the reaction Ni(CH2CHCH2)(Cp)* → Ni(CH2CHCH)(Cp)* + H* on Ni-terminated δ-Ni2Si(100) (axes b < a < c) precovered with 3.8 Cl per nm² (A = 1.05 nm²) was studied in harmonic transition-state theory on RPBE//rev-vdW-DF2 (remark: the barrier may be too high, as the path starts above the reactants' lowest state; the layer rearranges into a higher form than its reference, and a lower one may exist; may be too fast, as any rise to the separated fragments isn't counted), where its log10 of the reaction probability per collision from the gas (300 °C, if the layer doesn't block it) equals -9.0.
the cleavage of the Si-N bond in Si(NH2)3-NH2 (a Si3N4 model cluster) by aqueous F⁻ (1 M etchant, 2 more waters treated explicitly, associative channel) was studied in ωB97M-V/SMD//B3LYP-D4 (remark: this method missed its lab check), where its electronic energy of the reactant complex relative to the separated reactants equals -33.3 kJ/mol, its electronic energy of the first transition state relative to the separated reactants (Si-F forms) equals 1.3 kJ/mol, its electronic energy of the first intermediate relative to the separated reactants (adduct) equals -23.4 kJ/mol, its electronic energy of the second transition state relative to the separated reactants (H transfer) equals -14.1 kJ/mol, its electronic energy of the second intermediate relative to the separated reactants (adduct) equals -31.7 kJ/mol and its electronic energy of the third transition state relative to the separated reactants (Si-N breaks) equals 1.6 kJ/mol.
surface-bound SiClI on silicon-terminated Mo5Si3(110) was studied in optB88-vdW//rev-vdW-DF2 (remark: the same calculation in rev-vdW-DF2 missed its lab check), where its formation energy (against HCl(g), SiH4(g), HI(g) and H2(g)) equals -2.86 eV.
Within DD-RSH-CAM, Li_Ga in ordered Ga0.75Al0.25P in P-43m (ordered alloy) (remark: this charge state isn't settled) is found to have a distance from the Li atom to its nearest neighbour, Ga (charge +4) of 2.47 Å and a displacement of the Li atom from the lattice site (charge +4) of 2.38 Å.
A surface Hf atom (bonded to 6 O, and to F of the adsorbate; 1.1 Å below the adsorbate-free surface's top heavy atom) beside reacted MoF6 (split into F5MoO (with O from the slab, on Hf) and F (on Hf)) on hydroxylated monoclinic HfO2 (001) facet with 7.6 μ-OH groups per nm² (adsorption density 0.95 nm⁻²) was studied in r2SCAN+rVV10 (remark: other products may be lower), where its shortest bond length Hf-O equals 2.00 Å, its longest bond length Hf-O equals 2.27 Å and its bond length Hf-F (to the adsorbate) equals 2.09 Å.
the reaction Co(acac)* + H* → Co* + Hacac* on Co/Si-terminated CoSi2(110) (Hacac: acetylacetone (enol), acac: acetylacetonate) was studied in harmonic transition-state theory on rev-vdW-DF2 (remark: this method missed its lab check on barriers; the saddle is only one stage's, and another may be higher; DFT didn't follow the whole path), where its log10 of the forward rate constant in s⁻¹ (200 °C, per site at unit coverages) equals -1.1, its log10 of the forward rate constant in s⁻¹ (300 °C, per site at unit coverages) equals 1.4, its log10 of the forward rate constant in s⁻¹ (400 °C, per site at unit coverages) equals 3.2 and its log10 of the backward rate constant in s⁻¹ (300 °C, per site at unit coverages) equals 0.3.
Within rev-vdW-DF2, an ordered monolayer of the phosphonic acid C11H25O4P (R-PO(OH)2 → RPO3H* + ½ H2, R = 11-hydroxyundecyl) on adsorbate-free Ni(111) surface (packing density 3.21 molecules/nm², 1 per supercell) is found to have a number of gauche bonds in the tails of 0 per cell, a mean number of bonds to the surface of 2 per molecule and a mean bond length from the molecule's O to the surface's Ni of 1.97 Å.
Within r2SCAN on r2SCAN+rVV10 geometries, a surface Pt atom (bonded to 9 Pt, and to W of the adsorbate; 0.1 Å above the adsorbate-free surface's top heavy atom; one of 3 alike) beside the adsorbed product of the step WCl4* → WCl3* + Cl* (earlier: WCl5 dissociates at its bond to Cl) on bare Pt(111) (coverage 0.94 per nm²) (remark: the program warned about the relaxation's electronic state; the product may have lower forms) is found to have a Bader charge of Pt (ground state) of -0.16 e, a Bader charge of Pt (with the core hole, counting its charge) of -0.10 e and a range of the initial-state Pt 4f7/2 shifts over the like atoms (highest less lowest) of 0.06 eV.
An O atom (bonded to 1 In and 3 Ga; 3.64 Å from the defect) at an O vacancy (charge +2; the missing O was bonded to 2 Ga; nearest metals Ga at 2.2 Å, Ga at 2.7 Å, Ga at 2.9 Å, In at 3.4 Å and In at 3.5 Å) in non-crystalline In-Ga oxide of metal composition In:Ga = 1:2 was studied in r2SCAN meta-GGA (remark: such values missed their lab check; a learned potential made the glass), where its quadrupole coupling C_Q of ¹⁷O equals -4.32 MHz and its field-gradient asymmetry η equals 0.35.
The reaction C2H5* + H* → C2H6(g) (recombinative desorption) at two top atoms that face each other across a trough (Ga-C2H5 and Sb-H) on otherwise bare GaSb(110) (surface supercell of 1.58 nm²) was studied in ωB97M-V//r2SCAN+rVV10 (remark: not checked against measurements), where its reaction energy (to the separated products) equals -0.68 eV, its reaction energy (to the adsorbed products, before desorption) equals -0.99 eV and its desorption energy of the gaseous product equals 0.31 eV.
The Sr_Zr–F_O pair in m-ZrO2 (0 charge state, spin-1/2, at the O site with 3 Zr neighbors at an average distance of 2.09 Å, near-C1 symmetry) was studied in HSE06 hybrid DFT (remark: this charge is never the stable one), where its net spin on all the F atoms equals 0.00 electrons, its net spin on all the O atoms equals 1.01 electrons, its net spin on all the Sr atoms equals 0.02 electrons and its net spin on all the Zr atoms equals -0.03 electrons.
C on Ge's site next to interstitial F in diamond-cubic Ge in Fd-3m (at the measured lattice, charge +1, Cs symmetry, local vibrational mode: the 4th highest of 4) was studied in r2SCAN meta-GGA, where its harmonic wavenumber equals 490 cm-1 and its harmonic wavenumber (¹³C in place of ¹²C at the defect's C) equals 472 cm-1.
Within rev-vdW-DF2, the reaction Ru(dmpd)2* + H* → Ru(dmpd)* + Hdmpd* on Ru(0001) (Hdmpd: 2,4-dimethyl-1,3-pentadiene, dmpd: 2,4-dimethylpentadienyl) (remark: this method missed its lab check; the path may rise further; the barrier may be far too high, as the path may not begin at the reactant's lowest pose; only an estimate, as no saddle converged) is found to have an activation barrier from the separately adsorbed reactants of 0.59 eV.
W_Cd in sphalerite-type CdTe (ground-state configuration in each charge state) was studied in HSE06 hybrid DFT (remark: not checked against measurements), where its transition level above the valence band top at a hydrostatic volume change of -1.5% (+2/+1) equals 0.734 eV, its transition level above the valence band top at a hydrostatic volume change of +1.5% (+2/+1) equals 0.811 eV, its transition level above the valence band top at -2% biaxial strain in the (001) plane in the most favourable orientation (+2/+1) equals 0.610 eV, its transition level above the valence band top at +2% biaxial strain in the (001) plane in the most favourable orientation (+2/+1) equals 0.661 eV, its transition level above the valence band top at -1% strain under uniaxial stress along [110] in the most favourable orientation (+2/+1) equals 0.709 eV and its transition level above the valence band top at +1% strain under uniaxial stress along [110] in the most favourable orientation (+2/+1) equals 0.723 eV.
the reaction Sc(MeCp)3* → Sc(MeCp)2* + (MeCp)* on Al/Sc-terminated Al3Sc(111) precovered with 6.9 H per nm² (2.03 nm² cell) was studied in r2SCAN+rVV10//rev-vdW-DF2 (remark: the same calculation in rev-vdW-DF2 missed its lab check on clean surfaces' barriers; the barrier may be too high, as the path starts above the reactants' lowest state; the surface itself rearranges; the search may have missed a lower arrangement of the layer; any barrier to entering the layer is left out; no saddle was found on the path), where its energy of the proposed path's top relative to the gas-phase reactant equals -0.60 eV.
The recoil ejection of Si from the surface of rearranged form of bare β-Si3N4(0001) (kick along the outward normal to the Si atom, which has 3 Si-N bonds to the surface and lies 0.66 Å below the highest atom, 1.50 nm² cell at 0 K) was studied in HSE06 on r2SCAN geometries (remark: not checked against measurements), where its frozen-atom removal energy (to take neutral Si far away with every atom frozen) equals 13.29 eV.